DFT results

TaWCO (space group P3m1, trigonal) by r²SCAN (remark: doubtful: it includes the strain energy of another functional's geometry) -> ΔH$_{f}$ -0.58 eV/atom
potassium trifluorostannate(II) (space group Pm$\bar{3}$m, cubic) by PBEsol -> ΔH$_{f}$ -2.39 eV/atom
B$_{2}$NP (space group P3m1, trigonal) by r²SCAN+D3(BJ) -> ΔH$_{f}$ -0.02 eV/atom
IrNiCu2 (space group P4mm) by PBE -> ΔH$_{f}$ 0.07 eV/atom
Ti$_{3}$PtSi$_{4}$ (space group Pm, monoclinic) by r²SCAN (remark: doubtful: it includes the strain energy of another functional's geometry) -> ΔH$_{f}$ -0.60 eV/atom
zirconium silicate (space group P2, monoclinic) by LAK (remark: doubtful: it includes the strain energy of another functional's geometry) -> ΔH$_{f}$ -3.27 eV/atom; vs measured: ZrSiO4 (zircon, I41/amd): formation enthalpy -2034.2 kJ/mol (298.15 K)
Sn$_{3}$C$_{5}$ (space group P$\bar{4}$3m, cubic) by PET-OMat-S (machine-learned potential) -> ΔH$_{f}$ 1.08 eV/atom
ordered Cd$_{0.5}$Hg$_{0.25}$Zn$_{0.25}$S (space group P3m1, trigonal), ordering with P3m1 symmetry, 10% of pairs unlike by PET-OMat-S (machine-learned potential) -> ΔH$_{f}$ -0.53 eV/atom
Ti$_{3}$Sn$_{3}$S$_{2}$O$_{2}$ (space group C2, monoclinic) by PBE -> ΔH$_{f}$ -1.02 eV/atom
TaCoAl$_{2}$ (space group P4/mmm, tetragonal) by PET-OMat-S (machine-learned potential) -> ΔH$_{f}$ -0.25 eV/atom
sphalerite zinc telluride by PBE -> ΔH$_{f}$ -0.46 eV/atom; vs measured: formation enthalpy -119.2 kJ/mol (zincblende, 298 K)
ordered CdS$_{0.5}$Se$_{0.375}$Te$_{0.125}$ (space group Pm, monoclinic) by PBE -> ΔH$_{f}$ -0.60 eV/atom
Ti3Ir3GeSi2 (space group P-62m) by SCAN (remark: doubtful: it includes the strain energy of another functional's geometry) -> ΔH$_{f}$ -1.01 eV/atom
MnVAs$_{2}$ (space group P$\bar{3}$m1, trigonal) by SevenNet-0 (machine-learned potential) -> ΔH$_{f}$ -0.35 eV/atom
LiVNCl (space group P$\bar{6}$m2, hexagonal) by LDA (remark: doubtful: it includes the strain energy of another functional's geometry) -> ΔH$_{f}$ -1.28 eV/atom
TiWRu$_{2}$ (space group P4/mmm, tetragonal) by revPBE (remark: doubtful: it includes the strain energy of another functional's geometry) -> ΔH$_{f}$ -0.24 eV/atom
Al4NPAs2 (space group Pmm2) by SevenNet-0 (machine-learned potential) (remark: doubtful: it includes the strain energy of another functional's geometry) -> ΔH$_{f}$ -0.08 eV/atom
KLaNb$_{2}$O$_{6}$ (space group P4/mmm, tetragonal) by PBEsol -> ΔH$_{f}$ -2.84 eV/atom
Co$_{3}$PtSi$_{4}$ (space group R3, rhombohedral) by r²SCAN (remark: doubtful: it includes the strain energy of another functional's geometry) -> ΔH$_{f}$ -0.41 eV/atom
anatase-type zirconia (space group I4$_{1}$/amd, tetragonal) by PBE -> ΔH$_{f}$ -3.45 eV/atom; vs measured: ZrO2 (phase not stated): formation enthalpy -1086 kJ/mol (298 K)
Tl$_{2}$TeI$_{6}$ (space group Fm$\bar{3}$m, cubic) by PBEsol -> ΔH$_{f}$ -0.51 eV/atom
α-nickel(II) sulfide, initial space group P63mc by PBEsol (remark: doubtful: it includes the strain energy of another functional's geometry) -> ΔH$_{f}$ -0.37 eV/atom; vs measured: formation enthalpy -92.8 kJ/mol (NiAs type, 298 K)
YSc$_{4}$GaN$_{6}$ (space group Cm, monoclinic) by PBEsol -> ΔH$_{f}$ -1.67 eV/atom
ZrW$_{4}$C$_{5}$ (space group P$\bar{6}$m2, hexagonal) by PBE (remark: doubtful: it includes the strain energy of another functional's geometry) -> ΔH$_{f}$ -0.17 eV/atom